Calculations on the Be_{S} defect (site 1 of 2) in trigonal S (space group No. 145) (1 of 27 replaced) with HSE06+D3(BJ) yield a substitution energy of 0.08 eV. With PET-OMat-S (machine-learned potential), we obtain for the C_{P} defect (site 3 of 8) in rhombohedral ordered In0.125Ga0.875P (space group No. 160) (1 of 24 replaced) a substitution energy of 2.63 eV. With PBEsol, we obtain for the Sn_{Si} defect in monoclinic ordered Ge0.75Si0.25C (space group No. 6) (1 of 4 replaced) a substitution energy of 0.87 eV. With rVV10, we obtain for the Te_{Se} defect (site 7 of 7) in trigonal GeSSe7Sn3 (space group No. 156) (1 of 28 replaced) a substitution energy of 0.54 eV. Calculations on the Ni_{Co} defect in cubic Co2MnSn (space group No. 225) (1 of 16 replaced) with optPBE-vdW (remark: doubtful: it includes the strain energy of another functional's geometry) yield a substitution energy of -0.13 eV. Calculations on the Fe_{Rh} defect (4-fold site) in hexagonal Rh6Si4Y (space group No. 187) (1 of 18 replaced) with r2SCAN yield a substitution energy of 1.96 eV. With BEEF-vdW, we obtain for the Ba_{Sr} defect (9-fold site) in tetragonal InIr2SiSr2 (space group No. 99) (1 of 8 replaced) a substitution energy of 0.18 eV. Calculations on the Cd_{Hg} defect in velikite (Cu2HgS4Sn) (1 of 4 replaced) with PBEsol yield a substitution energy of -0.84 eV. Calculations on Cr substituting for Cu in Cu2ZnSnSe4 (space group I-42m) (1 in 8) with r2SCAN yield a substitution energy of 0.22 eV. With HSE06, we obtain for Zr substituting for Hf (site 1 of 2) in Hf5TiN6 (space group R32) (1 in 20) a substitution energy of -0.10 eV. With HSE06, we obtain for the Sn_{Ge} defect in orthorhombic GeHfPt (space group No. 62) (1 of 8 replaced) (remark: doubtful: it includes the strain energy of another functional's geometry) a substitution energy of 1.09 eV. Calculations on the Pb_{Ag} defect (site 1 of 2) in tetragonal Ag2AsCuS4 (space group No. 82) (1 of 8 replaced) with BEEF-vdW (remark: doubtful: it includes the strain energy of another functional's geometry) yield a substitution energy of 0.24 eV. Calculations on the Al_{Ga} defect (next to 3 As and 1 P) in orthorhombic As7Ga3In5P (space group No. 25) (1 of 6 replaced) with SevenNet-0 (machine-learned potential) yield a substitution energy of -0.40 eV. Calculations on the Pb_{Ga} defect (site 3 of 4) in rhombohedral AlGa4N2P3 (space group No. 160) (1 of 12 replaced) with HSE06 yield a substitution energy of 1.45 eV. With PBEsol, we obtain for the Ta_{Mo} defect in tetragonal AlMoPd6 (space group No. 123) (1 of 4 replaced) a substitution energy of -2.01 eV. With PET-OMat-S (machine-learned potential), we obtain for the Sb_{P} defect in rhombohedral PRh4Si (space group No. 166) (1 of 4 replaced) a substitution energy of 2.02 eV.